Simulation summary

Q: What does r²SCAN+rVV10 give for a free-standing (110) slab of tetragonal (P42/nmc) ZrO2 with 6 cation layers (indexed to lattice parameters 3.6, 3.6 and 5.2 Å, both faces N-substituted, each with 1 × (2 N for 3 O) per 26 Å² cell) (remark: not checked against measurements; it may have no barrier to the lower form; only metastable)?
A: The surface stress along the 5.08 Å cell edge (tensile positive) is -0.81 N/m, the in-plane surface stress normal to the 5.08 Å lattice vector (positive = tensile) is 2.64 N/m and the absolute shear surface stress along the 5.08 Å lattice vector is 0.03 N/m.